MgHgZnTe₃ in C222₁ by GGA-PBEsol => conduction-band effective mass 0.08 m_0
ordered W₀.₅Mo₀.₅S₂ in R3m by GFN1-xTB (tight binding) (remark: doubtful: it relaxed to a cell whose proportions differ from the given one's by over 8%) => conduction-band effective mass 0.86 m_0
Cd₄Zn₂S₃Se₃ in P3m1 by GGA-PBE => conduction-band effective mass 0.09 m_0
MgZn₅O₆ in Cm, under biaxial strain of -2.25% in the (001) plane, other dimensions fixed by GGA-PBE => conduction-band effective mass 0.19 m_0
Cu₂InGaO₄ in C2/m, -2% strain applied along the [001] axis by LDA => conduction-band effective mass 0.46 m_0
Y₂O₂Se in P3̄m1 by GGA-PBE => conduction-band effective mass 0.64 m_0
Hf₃S₅Se in P3m1 by PBE+D3(BJ) => conduction-band effective mass 0.55 m_0
SnC in P3m1 by GGA-PBE => conduction-band effective mass 0.07 m_0
RbCuH₂O₂ in C2 by r²SCAN => conduction-band effective mass 0.78 m_0
Sr₂AlTaO₆ in P4/mmm by SCAN (remark: doubtful) => conduction-band effective mass 0.43 m_0
low quartz (SiO₂), biaxial ε∥ = -1%, (0001) plane by GGA-PBE => conduction-band effective mass 0.71 m_0 [lab value: SiO2 (amorphous): electron mass 0.5 m_e (film, tunnelling effective mass, thermally grown thin oxide, Fowler-Nordheim tunnelling)]
RbLaF₄ in R3̄m by LDA (remark: doubtful) => conduction-band effective mass 9.29 m_0
YScInN₃ in Imm2, +1.8% [001]/[100] shear strain by r2SCAN+rVV10 => conduction-band effective mass 0.42 m_0
GeBi2Sb2S7 in P-3m1 by rev-vdW-DF2 => conduction-band effective mass 0.22 m_0
SnSi₂O₆ in C222, 5 GPa by r²SCAN => conduction-band effective mass 0.62 m_0
KCuTiN₂ in P4̄m2 by LDA (remark: doubtful) => conduction-band effective mass 0.85 m_0
Lu2Ge2O5 in P-3m1 by r2SCAN+rVV10 => conduction-band effective mass 0.38 m_0
Ag₃YBr₆ in Fm3̄m, at the lattice parameters of Na₃YBr₆ by GGA-PBEsol (remark: doubtful: the gap is so narrow that the bands may be inverted) => conduction-band effective mass 0.30 m_0
Pb₄S₂SeTe in Pm, biaxial ε∥ = +2.25%, (100) plane by rev-vdW-DF2 (remark: doubtful: the gap is so narrow that the bands may be inverted) => conduction-band effective mass 0.41 m_0
Cs2LiGaH4F2 in C2/m, +2% uniaxial strain along [001] by GLLB-SC => conduction-band effective mass 0.69 m_0
GaAl₂BN₄ in P3m1 by r²SCAN => conduction-band effective mass 0.34 m_0
MnZn₄S₅ in P3m1, biaxial ε∥ = -2.4%, (112̄0) plane by GGA-PBE (remark: doubtful: the gap is so narrow that the bands may be inverted) => conduction-band effective mass 2.26 m_0
AgYSTe in R3m by LDA (remark: doubtful) => conduction-band effective mass 0.22 m_0
Sn2ZrTiO6 in Fm-3m by r²SCAN => conduction-band effective mass 0.26 m_0
Li2AsBiO6 in R3 by r2SCAN+rVV10 => conduction-band effective mass 0.51 m_0
YNbO₄ in P4̄m2 by r²SCAN (remark: doubtful) => conduction-band effective mass 0.69 m_0
K2TiF6 in P-3m1, +4.5% shear strain between [11-20] and [1-100] by GGA-PBEsol (remark: doubtful) => conduction-band effective mass 9.16 m_0
GeSi4C5 in P3m1, on the lattice of SnSi4C5 by GGA-PBEsol => conduction-band effective mass 0.34 m_0
Hf₂GeSiO₈ in I4̄ by GGA-PBE => conduction-band effective mass 1.22 m_0
GeHfO₄ in F4̄3m by GGA-PBE => conduction-band effective mass 0.77 m_0
LaLuO₃ in P2₁/m, under biaxial strain of +2% in the (001) plane, other dimensions fixed by GGA-PBEsol (remark: doubtful) => conduction-band effective mass 1.43 m_0
KScBr4 in Cmmm, +4.5% shear strain between [001] and [100] by r²SCAN (remark: doubtful) => conduction-band effective mass 1.85 m_0